Calculated properties

At the r2SCAN+U level, Ag7CoF12 (P-1) shows a magnetisation μ_0M of 0.084 T.

At the r2SCAN+U level, chromium dioxide (Pnma) shows a magnetisation μ_0M of 0.75 T and a spin polarization of the density of states at the Fermi level of 100 %. When CrO2 (P42/mnm) is measured, the saturation magnetisation is 0.62 T (293 K).

At the DFT-r2SCAN level, ScZrInAl (P4mm) shows a formation energy per atom of -0.48 eV/atom.

At the DFT-r2SCAN level, Mg3Au3Ga2 (C2/m) shows a formation energy per atom of -0.41 eV/atom.

According to r2SCAN+rVV10, Ba2SrAlO (P4/mmm) has a DOS(E_F) of 0.35 per eV per atom.

At the DFT-r2SCAN level, TiMo2B2 (P4/mbm) shows a bare Drude plasma energy of 2.99 eV, a minimum unscreened plasma energy over polarizations of 2.82 eV, a first (lowest) plasmon energy of 23.31 eV, a solar energy absorption of an opaque layer of 42 %, a visible light transmittance of a 10 nm film of 17 % and a width of the energy range where the principal components of Re ε differ in sign of 0.00 eV.

According to DFT-r2SCAN, Mg3CuGa12 (P4/mmm) has a calculated bandgap of 0.00 eV.

At the r2SCAN+rVV10 level, C11H9Cl2N3O (P-1) shows a CBM effective mass of 6.80 m0.

According to r2SCAN+U, La2ZnMnO6 (R-3) has a m* of holes parallel to the (001) plane of 1.6 m0 and a hole eff. mass (c direction) of 1.2 m0.

At the DFT-r2SCAN level, Ti2VNiIr2Al2 (P-4m2) shows a bulk modulus K of 199 GPa.

According to DFT-r2SCAN, AuAlSn (C2/m) has an ε_2^inter(0.5 eV) of 69, an ε_2^inter(0.75 eV) of 58, an ε_2^inter(1 eV) of 47, an ε_2^inter(1.25 eV) of 55, an ε_2^inter(1.5 eV) of 52 and an ε_2^inter(2 eV) of 36.

At the DFT-r2SCAN level, the 119Sn Mössbauer spectrum of BaSrSnGe (Amm2) shows an isomeric shift of Sn referred to CaSnO3 or SnO2 of 1.97 mm/s, a quadrupole splitting (QS) at the Sn site of 1.68 mm/s, an EFG V_zz (Sn) of -18.6 ×10²¹ V/m² and a Sn-site field-gradient asymmetry parameter of 0.76.

At the DFT-r2SCAN level, YNiRhGe2 (I-4m2) shows a formation energy per atom of -0.79 eV/atom.

At the r2SCAN+rVV10 level, BaNiPuSe3 (Cmcm) shows an EFG V_zz (Ba) of 2.66 ×10²¹ V/m², a Ba-site field-gradient asymmetry parameter of 0.71, an absolute value of eQV_zz/h at the barium nucleus of 15.2 MHz, a max. NQR freq. (Ba) of 8.20 MHz, an EFG V_zz (Ni) of 2.58 ×10²¹ V/m² and a Ni-site field-gradient asymmetry parameter of 0.80.

At the r2SCAN+rVV10 shifted to the HSE06 gap level, C32H32ClN4O4Ru2 (I-4) shows a n_⊥c (λ = 589 nm) of 1.93 and a refractive index n_c at 589 nm of 2.18.

At the DFT-r2SCAN level, Cu2GaSbS4 (Pmn2_1) shows an electron density-of-states effective mass of 1.1 m0, a conduction-band effective DOS at 300 K of 2.8e+19 per cm³, a ΔE to next CB of 0.00 eV, a hole effective mass m_h* of 1.9 m0, a m_dh* of 3.5 m0 and a valence-band effective DOS at 300 K of 1.7e+20 per cm³.

According to DFT-r2SCAN, NdRu2Ge2 (I4/mmm) (remark: 4f levels left out) has a calculated bandgap of 0.00 eV.

According to r2SCAN+rVV10, KH2S4 (P1) has an energy above the convex hull of 81 meV/atom, an atomisation energy per atom of 2.91 eV/atom and a crystal density of 1.90 g/cc.

At the DFT-r2SCAN level, Rb2Ti(PO4)2 (P-3) shows a calculated E_g^dir of 3.28 eV.

At the DFT-r2SCAN level, Ca3Zn2Al4 (C2/m) shows an ε_2^inter(0.5 eV) of 27, an ε_2^inter(0.75 eV) of 14, an ε_2^inter(1 eV) of 32, an ε_2^inter(1.25 eV) of 42, an ε_2^inter(1.5 eV) of 39 and an ε_2^inter(2 eV) of 21.

At the r2SCAN+rVV10 level, TlAg3TiSe4 (P-43m) shows an electron density-of-states effective mass of 2.7 m0, a conduction-band effective DOS at 300 K of 1.1e+20 per cm³, a ΔE to next CB of 0.35 eV, a hole effective mass m_h* of 0.76 m0, a m_dh* of 2.2 m0 and a valence-band effective DOS at 300 K of 7.9e+19 per cm³.

At the DFT-r2SCAN level, LaFeGa (C2/m) shows a PDOS(E_F) of lanthanum 5d orbitals per eV per atom of La of 0.53, a PDOS(E_F) of lanthanum 4f orbitals per eV per atom of La of 0.065, a PDOS(E_F) of iron 3d orbitals per eV per atom of Fe of 0.49, a PDOS(E_F) of gallium 4s orbitals per eV per atom of Ga of 0.027 and a PDOS(E_F) of gallium 4p orbitals per eV per atom of Ga of 0.27.

At the DFT-r2SCAN level, ScCu6Au6 (Immm) shows a formation energy per atom of -0.21 eV/atom.

According to DFT-r2SCAN, CaIrZnSn (C2/m) has a DOS(E_F) of 0.48 per eV per atom.

According to DFT-r2SCAN, L21 ScNi2Sn has a DOS(E_F) of 0.57 per eV per atom.

According to DFT-r2SCAN, Hf2BiP (R3m) has an average Bader charge of Hf of 1.57 e, an average Bader charge of Bi of -1.14 e and an average Bader charge of P of -2.01 e.

At the r2SCAN+U level, Ra2La2Cu2Ti2O11 (P4/mmm) shows a Ti–O nearest-neighbor distance of 1.85 Å, a Cu–O nearest-neighbor distance of 1.99 Å, a La–O nearest-neighbor distance of 2.52 Å and a Ra–O nearest-neighbor distance of 2.83 Å.

According to DFT-HSE06, NaLi2MnO4 (Pmn2_1) has a largest absolute integrated magnetization in any Mn atomic sphere of 1.60 μ_B.

According to r2SCAN shifted to the HSE06 gap+SOC, Bi2OS2 (P4/nmm) has a n_⊥c (λ = 589 nm) of 4.66 and a refractive index n_c at 589 nm of 3.46.

According to DFT-r2SCAN, Ti2SbP (R3m) has a density of states at the Fermi energy including spin-orbit interaction of 0.18 per eV per atom.

At the r2SCAN+rVV10 level, 2H-chromium diselenide shows an average volume per atom of 20.3 Å³/atom.

At the DFT-r2SCAN level, Zr4IrCu (I422) shows a ratio of absorption cross-section to particle volume for a small sphere suspended in water at wavelengths of 400 to 700 nm of 15 μm²/μm³ and a ratio of absorption cross-section to particle volume for a small sphere suspended in water at wavelengths of 700 to 1350 nm of 4.2 μm²/μm³.